Computed values

[r²SCAN+rVV10 with HSE06 band edges] rhodium(111) deposited on tungsten disulfide (0001) (remark: this method failed a lab check: a barrier's change between two metals on one substrate): n-type Schottky barrier = 0.75 eV, p-type Schottky barrier = 0.76 eV